Relaxed structures from a DFT study of the reaction O-Ta(NMe2)4* + H2O → O-Ta(NMe2)3(OH)* + HNMe2 (co-reactant's ligand exchange; following O-H* + Ta(NMe2)5 → O-Ta(NMe2)4* + HNMe2; the grafted Ta is bonded to one O of the surface) on hydroxylated hexagonal La2O3(0001), with 10.0 OH per nm²

They can include metastable forms and reference structures, such as a clean host or a free molecule. Learned potentials proposed many of the starting structures, and made any amorphous part.

A slab (C8H37La36N4O61Ta), relaxed in r2SCAN+rVV10 with the first 45 atoms held:
147
Lattice="11.7859 0 0 -5.893 10.2069 0 0 0 30" pbc="T T F"
O 1.963 1.134 6
O 5.891 1.134 6
O 9.82 1.134 6
O -0.001 4.536 6
O 3.927 4.536 6
O 7.856 4.536 6
O -1.966 7.938 6
O 1.963 7.938 6
O 5.891 7.938 6
La -0.001 2.267 6.603
La 3.928 2.267 6.603
La 7.856 2.267 6.603
La -1.965 5.67 6.603
La 1.963 5.67 6.603
La 5.892 5.67 6.603
La -3.93 9.072 6.603
La -0.001 9.072 6.603
La 3.928 9.072 6.603
O 3.926 0 8.106
O 7.855 0 8.106
O 11.784 0 8.106
O 1.962 3.402 8.106
O 5.891 3.402 8.106
O 9.82 3.402 8.106
O -0.002 6.805 8.106
O 3.926 6.805 8.106
O 7.855 6.805 8.106
La 1.96 1.131 9.585
La 5.888 1.131 9.585
La 9.817 1.131 9.585
La -0.005 4.533 9.585
La 3.924 4.533 9.585
La 7.853 4.533 9.585
La -1.969 7.936 9.585
La 1.96 7.936 9.585
La 5.888 7.936 9.585
O -0.004 2.265 10.241
O 3.924 2.265 10.241
O 7.853 2.265 10.241
O -1.968 5.668 10.241
O 1.96 5.668 10.241
O 5.889 5.668 10.241
O -3.933 9.07 10.241
O -0.004 9.07 10.241
O 3.924 9.07 10.241
O 5.854 1.056 12.007
O 9.88 1.184 12.04
O 5.897 7.936 11.958
O 1.895 1.148 12.052
O 3.973 4.558 12.119
O 7.77 4.559 12.061
O -1.877 7.871 12.118
O 1.947 7.923 12.133
O -0.006 4.57 12.269
La 3.884 2.215 12.7
La 7.831 2.208 12.687
La 2.046 5.657 12.742
La 5.894 5.781 12.725
La -3.923 9.041 12.724
La 0.011 9.095 12.692
La 3.996 9.116 12.741
La -0.01 2.26 12.77
La -2.086 5.632 12.753
O -3.987 7.043 14.244
O -5.636 9.819 14.25
O 5.795 2.71 14.284
O 9.109 3.279 14.34
O 4.061 7.336 14.325
O 3.686 0.117 14.41
O 8.146 0.226 14.352
O 2.416 3.197 14.378
H 5.874 3.612 14.693
O -1.596 5.838 15.147
O 1.772 5.86 15.095
O 0.056 8.732 15.073
O -0.185 2.336 15.248
O 5.84 5.163 15.199
La 1.79 1.13 15.611
La 5.952 7.777 15.733
La 8.068 4.75 15.808
La 5.78 0.807 15.863
La 9.525 1.421 15.876
La 3.69 4.557 15.883
La 2.148 8.031 15.895
La -1.917 7.949 15.994
La 0.084 4.572 16.055
O 3.874 2.174 16.78
O 7.293 2.625 16.753
O -3.976 9.226 16.78
O 4.553 9.538 16.763
O 3.982 6.7 17.187
O 0.146 6.84 17.235
O 1.775 10.14 17.225
O 7.887 6.534 17.348
O -1.776 3.491 17.409
H 4.198 9.344 17.637
H 3.759 2.112 17.735
H 7.507 2.404 17.665
H -3.954 9.267 17.741
O 2.032 4.341 17.751
O -1.116 9.511 17.886
O 0.989 2.045 18.022
H 0.041 2.236 18.073
H 1.43 2.954 18.119
H 4.02 6.657 18.147
H -3.979 6.923 18.223
H 0.064 7.011 18.183
H 1.511 10.082 18.16
H -2.094 3.73 18.285
H 1.925 5.115 18.312
H 5.895 1.803 18.772
H -2.084 6.545 18.883
H 1.711 7.785 18.953
H 2.356 0.422 19.188
H 3.017 8.936 19.307
H -0.926 5.376 19.513
H 4.8 2.954 19.553
C 5.494 2.118 19.736
C 2.108 8.461 19.712
Ta -0.927 9.325 19.699
H -4.782 9.462 19.684
C -1.523 6.266 19.773
C -3.865 9.988 20.004
N 1.133 9.468 20.095
N -0.659 7.339 20.225
H 6.332 2.525 20.325
N 4.823 1.021 20.396
N -2.831 9.054 20.403
H -2.245 5.953 20.544
H 2.437 7.851 20.567
H 8.52 0.645 20.688
H 1.727 0.447 20.827
C 7.65 0.106 21.099
H 0.756 6.049 21.136
H -4.166 7.656 21.267
C 0.08 6.882 21.386
H 6.948 0.834 21.495
H 3.575 2.289 21.526
C -3.291 8.273 21.528
C 4.273 1.449 21.661
H 0.67 7.688 21.821
H -2.507 7.617 21.9
H 2.137 9.716 21.944
H 3.737 0.632 22.144
H -0.599 6.505 22.167
H 5.057 1.796 22.354
H -3.61 8.921 22.36

A slab (C8H37La36N4O61Ta), relaxed in r2SCAN+rVV10 with the first 45 atoms held:
147
Lattice="11.7859 0 0 -5.893 10.2069 0 0 0 30" pbc="T T F"
O 1.963 1.134 6
O 5.891 1.134 6
O 9.82 1.134 6
O -0.001 4.536 6
O 3.927 4.536 6
O 7.856 4.536 6
O -1.966 7.938 6
O 1.963 7.938 6
O 5.891 7.938 6
La -0.001 2.267 6.603
La 3.928 2.267 6.603
La 7.856 2.267 6.603
La -1.965 5.67 6.603
La 1.963 5.67 6.603
La 5.892 5.67 6.603
La -3.93 9.072 6.603
La -0.001 9.072 6.603
La 3.928 9.072 6.603
O 3.926 0 8.106
O 7.855 0 8.106
O 11.784 0 8.106
O 1.962 3.402 8.106
O 5.891 3.402 8.106
O 9.82 3.402 8.106
O -0.002 6.805 8.106
O 3.926 6.805 8.106
O 7.855 6.805 8.106
La 1.96 1.131 9.585
La 5.888 1.131 9.585
La 9.817 1.131 9.585
La -0.005 4.533 9.585
La 3.924 4.533 9.585
La 7.853 4.533 9.585
La -1.969 7.936 9.585
La 1.96 7.936 9.585
La 5.888 7.936 9.585
O -0.004 2.265 10.241
O 3.924 2.265 10.241
O 7.853 2.265 10.241
O -1.968 5.668 10.241
O 1.96 5.668 10.241
O 5.889 5.668 10.241
O -3.933 9.07 10.241
O -0.004 9.07 10.241
O 3.924 9.07 10.241
O 5.887 1.05 12.014
O 1.893 1.164 12.048
O 9.886 1.167 12.027
O 5.888 7.933 11.959
O 3.978 4.555 12.099
O 7.785 4.574 12.097
O -1.923 7.913 12.119
O 1.916 7.892 12.116
O 0.009 4.557 12.249
La 3.906 2.209 12.684
La 7.877 2.225 12.675
La -2.042 5.646 12.717
La 2.048 5.641 12.746
La 5.881 5.78 12.719
La 0.007 9.082 12.673
La 3.972 9.095 12.735
La -0.021 2.24 12.822
La -3.987 9.092 12.751
O 5.891 2.767 14.212
O 5.887 9.924 14.187
O 8.124 0.186 14.336
O 2.475 3.198 14.326
O 9.356 3.261 14.257
O -4.055 7.161 14.278
O 3.998 7.224 14.311
O 3.639 0.16 14.463
H 5.874 3.646 14.675
O 1.673 5.834 15.13
O -1.658 5.947 15.069
O 0.022 8.728 15.057
O 5.842 5.179 15.208
O -0.061 2.339 15.457
La 8.094 4.732 15.695
La 5.899 7.761 15.736
La 5.936 0.818 15.778
La 9.716 1.242 15.76
La 1.986 1.351 15.792
La 3.668 4.619 15.844
La -2.018 8.045 15.928
La 2.081 7.984 15.92
La -0.039 4.631 16.104
O 7.633 2.515 16.568
O 4.212 2.307 16.72
O -4.106 9.334 16.756
O 4.344 9.306 16.764
O 7.76 6.608 17.217
O 3.842 6.56 17.28
O -0.027 6.892 17.294
O 1.731 10.032 17.292
O 1.85 3.662 17.364
H 7.853 2.386 17.496
O -2.034 4.244 17.628
H 3.933 9.36 17.633
H 4.147 2.208 17.68
H -4.016 9.174 17.703
O -1.215 9.757 17.78
H -2.076 4.988 18.237
H 7.581 6.496 18.153
H 3.85 6.679 18.233
H -0.116 7.101 18.229
H 1.379 10.097 18.191
H 9.93 2.852 18.261
H 1.971 3.604 18.314
O 10.065 1.843 18.351
H 2.379 1.466 18.564
H 6.42 2.018 18.715
H 0.881 0.548 18.878
H 5.453 3.489 18.884
H -2.529 7.294 18.903
H 9.482 1.525 19.047
C 1.795 0.958 19.332
H 1.196 8.117 19.266
C 5.818 2.595 19.415
Ta -1.28 9.962 19.589
H 2.581 9.051 19.841
N 4.725 1.79 19.926
C -2.247 7.08 19.934
H 1.463 1.737 20.037
H -1.722 6.11 19.951
N -3.297 10.143 19.981
C 1.548 8.748 20.082
H 6.485 2.954 20.215
N 0.7 9.914 20.263
H 3.571 3.459 20.528
H -3.177 6.946 20.513
N -1.4 8.121 20.463
H -4.989 9.12 20.73
C 4.014 2.538 20.941
H 8.138 0.958 21.016
H 1.605 8.132 20.993
C -4.053 9.583 21.08
C 7.167 0.523 21.312
H 3.217 1.94 21.381
H 6.501 1.337 21.593
H -3.473 8.832 21.612
H 1.547 0.153 21.806
H 4.687 2.856 21.754
H -0.398 6.832 21.804
C -0.957 7.78 21.796
H -0.315 8.562 22.203
H 1.475 10.135 22.218
H -1.805 7.649 22.488

A slab (C8H37La36N4O61Ta), relaxed in r2SCAN+rVV10 with the first 45 atoms held:
147
Lattice="11.7859 0 0 -5.893 10.2069 0 0 0 30" pbc="T T F"
O 1.963 1.134 6
O 5.891 1.134 6
O 9.82 1.134 6
O -0.001 4.536 6
O 3.927 4.536 6
O 7.856 4.536 6
O -1.966 7.938 6
O 1.963 7.938 6
O 5.891 7.938 6
La -0.001 2.267 6.603
La 3.928 2.267 6.603
La 7.856 2.267 6.603
La -1.965 5.67 6.603
La 1.963 5.67 6.603
La 5.892 5.67 6.603
La -3.93 9.072 6.603
La -0.001 9.072 6.603
La 3.928 9.072 6.603
O 3.926 0 8.106
O 7.855 0 8.106
O 11.784 0 8.106
O 1.962 3.402 8.106
O 5.891 3.402 8.106
O 9.82 3.402 8.106
O -0.002 6.805 8.106
O 3.926 6.805 8.106
O 7.855 6.805 8.106
La 1.96 1.131 9.585
La 5.888 1.131 9.585
La 9.817 1.131 9.585
La -0.005 4.533 9.585
La 3.924 4.533 9.585
La 7.853 4.533 9.585
La -1.969 7.936 9.585
La 1.96 7.936 9.585
La 5.888 7.936 9.585
O -0.004 2.265 10.241
O 3.924 2.265 10.241
O 7.853 2.265 10.241
O -1.968 5.668 10.241
O 1.96 5.668 10.241
O 5.889 5.668 10.241
O -3.933 9.07 10.241
O -0.004 9.07 10.241
O 3.924 9.07 10.241
O 5.875 1.044 12.007
O 1.904 1.153 12.047
O 9.881 1.184 12.034
O 5.886 7.941 11.962
O 3.981 4.557 12.098
O 7.775 4.573 12.079
O -1.914 7.887 12.125
O 1.93 7.898 12.136
O 0 4.574 12.274
La 3.907 2.205 12.699
La 7.846 2.218 12.677
La -2.072 5.641 12.747
La 2.057 5.636 12.746
La 5.889 5.789 12.726
La 0 9.078 12.675
La 3.983 9.119 12.742
La -0.002 2.245 12.78
La -3.963 9.075 12.767
O 6.004 9.868 14.247
O 5.86 2.71 14.258
O 9.185 3.275 14.323
O -4.07 7.099 14.268
O 8.139 0.237 14.35
O 2.541 3.181 14.372
O 4.013 7.359 14.36
O 3.65 0.111 14.472
H 5.855 3.611 14.676
O 0.045 8.696 15.044
O 1.753 5.789 15.121
O -1.696 5.894 15.141
O -0.101 2.384 15.227
O 5.809 5.155 15.192
La 5.912 7.811 15.749
La 5.894 0.783 15.819
La 1.882 1.298 15.771
La 9.63 1.381 15.795
La 8.033 4.734 15.764
La 3.678 4.536 15.937
La 2.093 7.958 15.882
La -1.973 8.011 15.989
La -0.008 4.609 16.081
O 7.424 2.567 16.706
O 4.114 2.168 16.805
O -4.012 9.282 16.778
O 4.671 9.587 17.021
O 3.924 6.685 17.204
O 0.1 6.853 17.225
O 1.887 10.073 17.21
O 7.834 6.544 17.305
O -1.739 3.403 17.446
O 1.843 3.707 17.406
H 7.679 2.359 17.61
H -4.059 9.219 17.738
H 3.967 9.398 17.652
H -0.261 0.515 17.81
H 4.041 2.048 17.758
O -1.046 9.565 17.87
O 0.289 1.317 18.028
H -0.32 2.078 17.985
H 1.62 10.056 18.145
H 3.928 6.739 18.164
H 7.728 6.742 18.238
H 0.059 7.019 18.177
H 1.82 3.305 18.278
H 9.677 3.588 18.314
H 6.169 1.824 18.737
H -2.166 6.782 18.874
H 1.747 7.766 18.947
H 2.481 0.528 19.109
H 3.096 8.857 19.344
H 5.168 3.07 19.494
H -1.127 5.497 19.481
C 5.782 2.175 19.693
C 2.157 8.417 19.719
Ta -0.836 9.415 19.685
H -4.678 9.668 19.743
C -1.631 6.437 19.758
C -3.739 10.187 19.993
N 1.222 9.465 20.096
N -0.666 7.421 20.208
N 5.007 1.142 20.341
H 6.641 2.513 20.297
N -2.725 9.256 20.437
H -2.374 6.192 20.532
H 2.44 7.784 20.573
H 8.662 0.565 20.726
H 1.895 0.726 20.761
C 7.762 0.063 21.118
H 0.68 6.02 21.053
C 0.058 6.882 21.342
H 3.851 2.518 21.447
H -4.09 7.956 21.394
H 7.088 0.818 21.514
C 4.475 1.624 21.596
C -3.184 8.545 21.607
H 0.7 7.636 21.795
H -2.415 7.873 21.984
H 2.207 9.647 21.962
H 3.869 0.858 22.077
H -0.633 6.521 22.121
H 5.275 1.915 22.297
H -3.453 9.239 22.42

A slab (C8H37La36N4O61Ta), relaxed in r2SCAN+rVV10 with the first 45 atoms held:
147
Lattice="11.7859 0 0 -5.893 10.2069 0 0 0 30" pbc="T T F"
O 1.963 1.134 6
O 5.892 1.134 6
O 9.82 1.134 6
O -0.001 4.536 6
O 3.927 4.536 6
O 7.856 4.536 6
O -1.966 7.938 6
O 1.963 7.938 6
O 5.892 7.938 6
La -0.001 2.267 6.603
La 3.928 2.267 6.603
La 7.856 2.267 6.603
La -1.965 5.67 6.603
La 1.963 5.67 6.603
La 5.892 5.67 6.603
La -3.93 9.072 6.603
La -0.001 9.072 6.603
La 3.928 9.072 6.603
O 3.926 0 8.106
O 7.855 0 8.106
O 11.784 0 8.106
O 1.962 3.402 8.106
O 5.891 3.402 8.106
O 9.82 3.402 8.106
O -0.002 6.805 8.106
O 3.926 6.805 8.106
O 7.855 6.805 8.106
La 1.96 1.131 9.585
La 5.888 1.131 9.585
La 9.817 1.131 9.585
La -0.005 4.533 9.585
La 3.924 4.533 9.585
La 7.853 4.533 9.585
La -1.969 7.936 9.585
La 1.96 7.936 9.585
La 5.888 7.936 9.585
O -0.004 2.265 10.241
O 3.924 2.265 10.241
O 7.853 2.265 10.241
O -1.968 5.668 10.241
O 1.96 5.668 10.241
O 5.889 5.668 10.241
O -3.933 9.07 10.241
O -0.004 9.07 10.241
O 3.924 9.07 10.241
O 5.882 1.046 12.01
O 1.899 1.166 12.037
O 9.883 1.174 12.042
O 5.881 7.94 11.956
O 3.978 4.569 12.093
O 7.775 4.562 12.083
O -1.904 7.876 12.113
O 1.935 7.919 12.148
O -0.005 4.559 12.249
La 3.909 2.224 12.666
La 7.858 2.216 12.693
La -2.068 5.626 12.748
La 2.042 5.64 12.746
La 5.887 5.786 12.728
La -3.957 9.068 12.723
La -0.011 9.078 12.676
La 3.999 9.113 12.749
La -0.008 2.246 12.797
O 5.851 2.751 14.235
O -5.719 9.933 14.181
O 2.449 3.21 14.287
O 9.237 3.268 14.306
O -4.045 7.115 14.259
O 4.051 7.291 14.309
O 3.674 0.128 14.375
O 8.105 0.276 14.468
H 5.863 3.643 14.678
O -1.664 5.893 15.128
O 1.726 5.85 15.115
O 0.021 8.717 15.059
O 5.826 5.166 15.213
O -0.078 2.363 15.41
La 1.907 1.221 15.602
La 5.923 7.766 15.747
La 5.869 0.807 15.773
La 8.059 4.714 15.79
La 9.654 1.466 15.907
La 3.657 4.575 15.861
La -2.008 7.996 15.946
La 2.122 8.016 15.886
La 0.011 4.643 16.156
O 4.018 2.194 16.669
O 7.388 2.502 16.722
O -4.08 9.295 16.722
O 4.295 9.407 16.682
O 3.93 6.637 17.223
O 7.807 6.59 17.248
O -1.935 3.746 17.345
O 0.017 6.923 17.274
O 1.919 3.967 17.534
O 1.503 9.845 17.509
H 3.871 2.133 17.622
H 4.102 9.28 17.616
H 7.606 2.392 17.656
H -3.942 9.34 17.69
O -1.304 9.673 17.878
H 0.737 9.599 18.047
H 9.6 3.387 18.201
H 3.867 6.564 18.18
H 7.747 6.77 18.189
H 0.048 7.027 18.229
H 8.292 0.491 18.306
H 0.481 0.691 18.274
H 1.909 1.736 18.53
H 2 3.872 18.485
O 8.988 1.205 18.623
H 5.825 2.148 18.894
H -2.047 6.82 18.911
C 1.246 1.011 19.004
H 4.745 3.552 19.013
H 9.432 0.86 19.401
H 6.144 8.871 19.371
C 5.122 2.664 19.549
N -3.91 10.077 19.519
Ta -1.793 9.96 19.608
H 0.625 8.225 19.737
H 0.698 1.552 19.794
N 4.031 1.785 19.938
C -2.191 6.843 19.991
C -4.876 9.169 20.111
H -3.178 6.394 20.211
H 5.687 3.036 20.415
H -1.443 6.167 20.436
H 1.94 9.199 20.394
H 2.713 3.355 20.486
N -2.055 8.176 20.521
H -4.394 8.268 20.481
C 0.891 8.898 20.554
N 0.015 10.049 20.605
C 3.186 2.451 20.905
H -5.422 9.636 20.948
H 2.397 1.788 21.257
H 7.319 1.168 21.468
H 0.859 8.312 21.488
C 6.338 0.709 21.676
H 5.62 1.508 21.85
H 3.764 2.789 21.781
C -2.147 8.185 21.964
H -3.134 7.851 22.318
H -1.397 7.522 22.418
H -1.979 9.193 22.359
H 6.444 0.15 22.621

A slab (C8H35La36N4O60Ta), relaxed in r2SCAN+rVV10 with the first 45 atoms held:
144
Lattice="11.7859 0 0 -5.893 10.2069 0 0 0 30" pbc="T T F"
O 1.963 1.134 6
O 5.892 1.134 6
O 9.82 1.134 6
O -0.001 4.536 6
O 3.927 4.536 6
O 7.856 4.536 6
O -1.966 7.938 6
O 1.963 7.938 6
O 5.892 7.938 6
La -0.001 2.267 6.603
La 3.928 2.267 6.603
La 7.856 2.267 6.603
La -1.965 5.67 6.603
La 1.963 5.67 6.603
La 5.892 5.67 6.603
La -3.93 9.072 6.603
La -0.001 9.072 6.603
La 3.928 9.072 6.603
O 3.926 0 8.106
O 7.855 0 8.106
O 11.784 0 8.106
O 1.962 3.402 8.106
O 5.891 3.402 8.106
O 9.82 3.402 8.106
O -0.002 6.805 8.106
O 3.926 6.805 8.106
O 7.855 6.805 8.106
La 1.96 1.131 9.585
La 5.888 1.131 9.585
La 9.817 1.131 9.585
La -0.005 4.533 9.585
La 3.924 4.533 9.585
La 7.853 4.533 9.585
La -1.969 7.936 9.585
La 1.96 7.936 9.585
La 5.888 7.936 9.585
O -0.004 2.265 10.241
O 3.924 2.265 10.241
O 7.853 2.265 10.241
O -1.968 5.668 10.241
O 1.96 5.668 10.241
O 5.889 5.668 10.241
O -3.933 9.07 10.241
O -0.004 9.07 10.241
O 3.924 9.07 10.241
O 5.875 1.05 12.01
O 1.895 1.159 12.039
O 9.891 1.179 12.04
O 5.879 7.936 11.961
O 3.97 4.571 12.107
O 7.774 4.565 12.079
O -1.894 7.878 12.115
O 1.941 7.914 12.132
O -0.002 4.555 12.263
La 3.899 2.221 12.678
La 7.856 2.216 12.688
La -2.069 5.632 12.738
La 5.891 5.783 12.728
La -3.95 9.062 12.729
La 0.003 9.083 12.674
La 3.99 9.118 12.749
La -0.003 2.243 12.805
La 2.037 5.645 12.751
O 5.845 2.759 14.225
O -5.681 9.879 14.221
O 2.423 3.194 14.311
O 9.208 3.261 14.33
O -4.032 7.09 14.255
O 3.666 0.117 14.385
O 8.127 0.266 14.395
O 4.02 7.359 14.359
H 5.852 3.645 14.676
O 1.737 5.84 15.127
O -1.646 5.88 15.103
O 0.052 8.705 15.05
O 5.802 5.186 15.204
O -0.122 2.312 15.389
La 1.884 1.204 15.641
La 5.867 0.804 15.776
La 8.049 4.749 15.763
La 5.928 7.798 15.754
La 9.569 1.428 15.908
La 3.651 4.567 15.881
La -1.981 7.987 15.924
La 2.124 8.013 15.913
La 0.006 4.591 16.101
O 4.029 2.198 16.673
O 7.317 2.597 16.713
O -4.023 9.266 16.755
O 4.484 9.5 16.803
O 3.908 6.654 17.234
O 7.855 6.557 17.289
O 0.013 6.872 17.261
O 1.766 10.092 17.295
O -1.935 3.643 17.365
O 1.874 3.862 17.504
H 3.906 2.136 17.629
H 7.551 2.432 17.631
H -3.853 9.292 17.717
H 4.058 9.35 17.654
O -1.221 9.703 17.757
H 3.893 6.625 18.195
H 7.763 6.869 18.191
H 0.011 6.957 18.217
H 1.378 10.161 18.178
H -2.156 3.777 18.291
H 0.646 0.58 18.475
H 1.925 3.755 18.456
H 2.103 1.608 18.575
H 5.879 2.264 18.764
H -2.031 6.774 18.897
C 1.476 0.905 19.124
H 4.746 3.571 19.132
H 0.997 8.272 19.234
C 5.244 2.676 19.546
Ta -1.529 9.912 19.533
N -3.644 9.974 19.598
H 6.402 8.774 19.674
H 1.015 1.469 19.951
N 4.268 1.702 19.993
C -1.975 6.803 19.986
C 1.252 8.829 20.137
H 2.316 9.106 20.056
H -1.194 6.088 20.295
C -4.549 9.099 20.319
N 0.416 10.009 20.28
H 5.893 3.03 20.361
H -2.929 6.41 20.38
N -1.678 8.127 20.47
H 2.93 3.16 20.742
H -4.035 8.216 20.686
H 1.157 8.147 20.998
C 3.476 2.259 21.068
H 7.792 1.028 21.172
H -5.012 9.607 21.182
C 6.804 0.59 21.387
H 2.748 1.535 21.434
H 6.119 1.398 21.633
H 4.107 2.569 21.916
C -1.592 8.16 21.914
H -0.842 7.451 22.291
H -1.306 9.158 22.264
H 1.037 10.182 22.295
H -2.551 7.905 22.391

A slab (C6H30La36N3O61Ta), relaxed in r2SCAN+rVV10 with the first 45 atoms held:
137
Lattice="11.7859 0 0 -5.893 10.2069 0 0 0 30" pbc="T T F"
O 1.963 1.134 6
O 5.891 1.134 6
O 9.82 1.134 6
O -0.001 4.536 6
O 3.927 4.536 6
O 7.856 4.536 6
O -1.966 7.938 6
O 1.963 7.938 6
O 5.891 7.938 6
La -0.001 2.267 6.603
La 3.928 2.267 6.603
La 7.856 2.267 6.603
La -1.965 5.67 6.603
La 1.963 5.67 6.603
La 5.892 5.67 6.603
La -3.93 9.072 6.603
La -0.001 9.072 6.603
La 3.928 9.072 6.603
O 3.926 0 8.106
O 7.855 0 8.106
O 11.784 0 8.106
O 1.962 3.402 8.106
O 5.891 3.402 8.106
O 9.82 3.402 8.106
O -0.002 6.805 8.106
O 3.926 6.805 8.106
O 7.855 6.805 8.106
La 1.96 1.131 9.585
La 5.888 1.131 9.585
La 9.817 1.131 9.585
La -0.005 4.533 9.585
La 3.924 4.533 9.585
La 7.853 4.533 9.585
La -1.969 7.936 9.585
La 1.96 7.936 9.585
La 5.888 7.936 9.585
O -0.004 2.265 10.241
O 3.924 2.265 10.241
O 7.853 2.265 10.241
O -1.968 5.668 10.241
O 1.96 5.668 10.241
O 5.889 5.668 10.241
O -3.933 9.07 10.241
O -0.004 9.07 10.241
O 3.924 9.07 10.241
O 5.868 1.042 11.996
O 1.901 1.173 12.033
O 9.889 1.201 12.023
O 5.895 7.951 11.953
O 3.958 4.566 12.107
O 7.764 4.561 12.105
O -1.896 7.868 12.138
O 0.004 4.546 12.238
O 1.947 7.899 12.152
La 3.912 2.221 12.684
La 7.834 2.195 12.697
La -2.058 5.61 12.736
La 5.864 5.792 12.729
La -3.95 9.076 12.695
La 0.015 9.08 12.692
La 3.995 9.138 12.72
La -0.012 2.239 12.799
La 2.031 5.634 12.789
O -5.677 10.034 14.155
O 8.168 0.208 14.348
O 5.822 2.663 14.272
O -4.037 7.118 14.287
O 4.09 7.327 14.275
O 3.642 0.054 14.392
O 2.489 3.16 14.355
O 9.166 3.217 14.351
H 5.822 3.564 14.687
O 0.066 8.612 15.041
O -1.634 5.834 15.092
O 5.78 5.142 15.174
O 1.729 5.815 15.197
La 1.814 1.175 15.58
O -0.102 2.46 15.551
La 8.008 4.712 15.761
La 5.926 7.741 15.769
La -2.073 8.007 15.789
La 2.25 8.092 15.801
La 5.819 0.736 15.902
La 9.551 1.457 15.929
La 3.636 4.539 15.955
La -0.044 4.691 16.302
O 7.173 2.625 16.748
O 4.556 9.527 16.723
O 3.872 2.128 16.832
O -4.052 9.284 16.789
O 4.08 6.688 17.144
O 1.88 10.176 17.202
O 7.738 6.508 17.339
O -2.049 3.596 17.385
O -0.948 9.326 17.61
H 4.16 9.375 17.589
H 7.415 2.414 17.657
H -3.889 9.145 17.727
H 3.844 2.077 17.794
O 1.939 4.42 17.78
O -1.265 6.53 17.871
O 1.191 7.314 17.911
H -2.194 6.31 18.049
H 3.822 6.749 18.068
H 1.563 9.88 18.08
H 1.489 6.423 18.16
H 7.567 6.794 18.241
H 9.504 3.741 18.306
H 1.962 4.033 18.658
H 3.377 0.184 18.925
Ta -0.445 8.104 18.981
H -0.338 4.925 19.394
H -3.99 9.688 19.649
H 5.523 0.861 19.678
H 7.243 1.268 19.85
N 0.905 9.409 19.827
C -2.905 9.846 19.786
N -2.193 8.592 19.948
H 2.999 9.688 19.888
H 2.433 8.013 20.107
C 6.453 0.564 20.168
C 2.211 9.056 20.336
C -0.155 5.258 20.415
N -0.092 6.695 20.489
H 3.081 0.275 20.682
H -3.93 7.658 20.7
H 0.781 4.788 20.768
C -2.868 7.806 20.962
H -0.958 4.842 21.053
H -2.398 6.832 21.068
H 6.322 0.703 21.252
H 2.279 9.19 21.425
C 0.15 7.085 21.863
H -2.862 8.305 21.944
H 0.129 8.17 21.969
H 1.126 6.723 22.225
H -0.609 6.667 22.545

A slab (C6H30La36N3O61Ta), relaxed in r2SCAN+rVV10 with the first 45 atoms held:
137
Lattice="11.7859 0 0 -5.893 10.2069 0 0 0 30" pbc="T T F"
O 1.963 1.134 6
O 5.891 1.134 6
O 9.82 1.134 6
O -0.001 4.536 6
O 3.927 4.536 6
O 7.856 4.536 6
O -1.966 7.938 6
O 1.963 7.938 6
O 5.891 7.938 6
La -0.001 2.267 6.603
La 3.928 2.267 6.603
La 7.856 2.267 6.603
La -1.965 5.67 6.603
La 1.963 5.67 6.603
La 5.892 5.67 6.603
La -3.93 9.072 6.603
La -0.001 9.072 6.603
La 3.928 9.072 6.603
O 3.926 0 8.106
O 7.855 0 8.106
O 11.784 0 8.106
O 1.962 3.402 8.106
O 5.891 3.402 8.106
O 9.82 3.402 8.106
O -0.002 6.805 8.106
O 3.926 6.805 8.106
O 7.855 6.805 8.106
La 1.96 1.131 9.585
La 5.888 1.131 9.585
La 9.817 1.131 9.585
La -0.005 4.533 9.585
La 3.924 4.533 9.585
La 7.853 4.533 9.585
La -1.969 7.936 9.585
La 1.96 7.936 9.585
La 5.888 7.936 9.585
O -0.004 2.265 10.241
O 3.924 2.265 10.241
O 7.853 2.265 10.241
O -1.968 5.668 10.241
O 1.96 5.668 10.241
O 5.889 5.668 10.241
O -3.933 9.07 10.241
O -0.004 9.07 10.241
O 3.924 9.07 10.241
O 5.868 1.042 11.995
O 1.898 1.175 12.034
O 9.892 1.197 12.031
O 5.892 7.954 11.952
O 3.956 4.57 12.108
O 7.763 4.56 12.1
O -1.895 7.865 12.138
O 0.006 4.546 12.232
O 1.952 7.898 12.157
La 3.91 2.223 12.682
La 7.835 2.197 12.694
La -2.059 5.604 12.739
La 5.866 5.794 12.733
La -3.95 9.078 12.693
La 0.012 9.077 12.682
La 3.998 9.134 12.721
La -0.01 2.248 12.805
La 2.029 5.63 12.797
O -5.664 10.022 14.177
O 5.822 2.668 14.262
O 9.171 3.226 14.337
O -4.034 7.118 14.263
O 4.101 7.327 14.283
O 3.645 0.046 14.391
O 8.156 0.213 14.367
O 2.494 3.162 14.353
H 5.824 3.564 14.686
O 0.07 8.612 15.028
O -1.622 5.833 15.098
O 5.786 5.144 15.179
O 1.732 5.818 15.214
O -0.098 2.47 15.538
La 1.818 1.174 15.593
La 8.01 4.711 15.761
La 5.94 7.747 15.777
La -2.071 8.001 15.76
La 2.25 8.1 15.792
La 5.831 0.729 15.872
La 9.568 1.466 15.92
La 3.638 4.535 15.958
La -0.035 4.695 16.344
O 7.185 2.611 16.719
O 4.563 9.533 16.711
O 3.903 2.106 16.809
O -4.024 9.301 16.842
O 4.042 6.703 17.151
O 1.895 10.196 17.231
O 7.746 6.526 17.282
O -2.054 3.573 17.382
H 7.421 2.39 17.626
O -0.95 9.293 17.608
H 4.187 9.374 17.584
H 3.855 2.027 17.768
O 1.946 4.294 17.758
H -3.755 9.159 17.758
O -1.315 6.42 17.923
O 1.072 7.491 17.884
H -2.255 6.188 17.979
H 3.903 6.716 18.103
H -3.95 7.075 18.072
H 1.639 9.841 18.09
H 9.531 3.713 18.311
H 1.451 6.688 18.265
H 2.021 3.922 18.639
H 5.598 0.953 18.758
Ta -0.643 8.071 19.007
H -2.721 10.166 19.518
N -2.616 8.073 19.696
C 5.836 0.839 19.813
H 6.81 1.317 20.007
H -3.065 6.033 19.979
H -4.226 9.395 20.068
C -3.126 9.363 20.138
H 0.405 4.701 20.211
H 2.311 6.177 20.23
N -0.047 9.646 20.187
H 5.091 1.405 20.396
N 0.294 6.811 20.39
C -3.293 7.009 20.412
H 7.4 7.135 20.368
H -1.219 5.353 20.453
H 2.073 7.918 20.496
C -0.176 5.488 20.73
C 1.687 6.93 20.752
H -2.864 9.589 21.184
H -3.017 6.972 21.478
C 0.201 9.578 21.621
H -0.086 5.286 21.809
H 1.851 6.768 21.829
H 1.194 9.976 21.876
H 0.128 8.553 21.973
H -0.532 10.188 22.168
